Simulation summary

We ran r2SCAN molecular dynamics on one impact of a neutral 25 eV He atom on reorganized amorphous Si3N4 network with fluorine and NH present (impinging normally, impact parameters 1.77 Å (H, 0.7 Å above the top) and 1.30 Å (N, at the top), slab 0 K) (remark: not checked against measurements; one trajectory, not a mean; a learned potential made the glass) and found that its no. of slab bonds still broken at the end is 0.00. We ran r2SCAN molecular dynamics on one impact of a neutral 25 eV Ne atom on bare α-quartz SiO2(0001), closed by siloxane bridges (incident along the normal, aimed at a point 0.1 Å from the highest Si atom, on a line that passes 1.57 Å from O at the top and 1.51 Å from O 0.1 Å below the top, slab at 0 K) (remark: not checked against measurements; one trajectory, not a mean) and found that its no. of slab bonds still broken at the end is 0.00. We ran r2SCAN molecular dynamics on one impact of a neutral 5 eV H atom on bare amorphous Al2O3 (incident along the normal, on a line that passes 0.79 Å from O 0.6 Å below the top and 0.88 Å from Al 1.2 Å below the top, slab at 0 K) (remark: not checked against measurements; one trajectory, not a mean; a learned potential made the glass) and found that its no. of slab bonds still broken at the end is 0.00. We ran RPBE molecular dynamics on one impact of a neutral 50 eV Ar atom on pristine W(110) (at normal incidence, lateral offsets 1.57 Å and 1.69 Å from two W atoms at the top, surface at 0 K) (remark: not checked against measurements; one trajectory, not a mean) and found that its no. of slab bonds still broken at the end is 0.00. When one impact of a neutral 15 eV Ar atom on F-terminated Si(100)-(2×1) (one F per dimer atom) (normal incidence, aimed 0.1 Å from the middle of the widest gap between the top atoms, path passing 1.89 Å from Si 1.2 Å below the top and 0.15 Å from Si 2.5 Å below the top, slab at 0 K) is calculated with r2SCAN molecular dynamics (remark: not checked against measurements; one trajectory, not a mean), the number of bonds of the slab remaining broken among retained atoms, after relaxation is 2 and the number of new bonds in the slab between the atoms that remain, after relaxing is 0.00. We ran PBEsol molecular dynamics on one impact of a neutral 25 eV Xe atom on Mo(110) surface with θ_O = 0.5 ML in threefold hollow sites and (2×1) order (incident along the normal, on a line that passes 0.97 Å from Mo 0.1 Å below the top and 1.70 Å from Mo at the top, slab at 0 K) (remark: not checked against measurements; one trajectory, not a mean) and found that its number of bonds of the slab remaining broken among retained atoms, after relaxation is 1 and its number of new bonds in the slab between the atoms that remain, after relaxing is 1. We ran r2SCAN molecular dynamics on one impact of a neutral 25 eV Ar atom on bare germanium (100) with p(2×2) dimer buckling (along the normal, straight-in line passing 1.00 Å from Ge (z = −1.6 Å) and 1.57 Å from Ge (z = −3.0 Å), z from the top, slab at 0 K) (remark: not checked against measurements; not converged with the k-mesh; one trajectory, not a mean) and found that its number of bonds of the slab remaining broken among retained atoms, after relaxation is 6 and its number of new bonds in the slab between the atoms that remain, after relaxing is 10. When one impact of a neutral 25 eV Ar atom on GaN(0001), with three Cl for every four top Ga atoms (incident along the normal, on a line that passes 1.42 Å from Cl 1.8 Å above the top and 0.16 Å from Ga 0.1 Å below the top, slab at 0 K) is calculated with r2SCAN molecular dynamics (remark: not checked against measurements; one trajectory, not a mean), the number of bonds of the slab remaining broken among retained atoms, after relaxation is 9 and the number of new bonds in the slab between the atoms that remain, after relaxing is 7.